Neutral O at an interstitial site in Li4ZnN2 (R-3m) (28-site supercell) was studied in PBEsol+D3(BJ), where its calculated maximum gap around the Fermi energy equals 0.933 eV and its calculated gap between the highest occupied and lowest unoccupied levels equals 0.933 eV.

Within PBEsol+DMFT, Al substituting for In in InFeB2O6 (R-3) (1 in 4) (remark: not the ground state) is found to have a maximum dynamically screened moment of a d shell in the paramagnetic state of 4.752 Bohr magnetons and a largest instantaneous d-shell moment m_inst of 4.775 Bohr magnetons.

A neutral Mo-on-Al antisite (next to 4 Al, 2 Mo, 2 Nb and 4 Ni) in NbMoNi2Al4 (P-4m2) (32-atom cell) was studied in BEEF-vdW, where its density of states within about 0.4 eV of the Fermi energy equals 0.845 states/eV per atom.

Within HSE06, a neutral Cr self-interstitial in MnCr2GeSe6 (R3) (30-site supercell) is found to have a total spin magnetic moment of the cell of 34.22 Bohr magnetons and a highest spin magnetic moment among all atomic sites of 4.452 Bohr magnetons.

a (100)-oriented BaAu2Ga2 surface (I4/mmm) (9.1 Å thin film) was studied in r2SCAN+D3(BJ)-ATM+SOC, where its surface formation energy equals 0.96 J m⁻².

AsS2 (C2) was studied in HSE06+D3, where its calculated smallest direct gap equals 3.115 eV and its directionally averaged hole effective mass (harmonic mean) equals 0.752 m_0.

Within vdW-DF2, a neutral C monovacancy (site 2 of 2) in K3ReC4N4O2 (P-1) (28-site supercell) is found to have a calculated maximum gap around the Fermi energy of 2.429 eV and a calculated gap between the highest occupied and lowest unoccupied levels of 2.429 eV.

Within PBEsol, a neutral Mg monovacancy (site 3 of 3) in Mg3CdZn3O7 (Cm) (28-site supercell) is found to have a total spin magnetic moment of the cell of 2 Bohr magnetons and a highest spin magnetic moment among all atomic sites of 0.403 Bohr magnetons.